{"formula": "Co3NiSi4", "sg": "R3", "xc": "LDA", "density of states within about 0.2 eV of the Fermi level [states/eV per atom]": 0.388}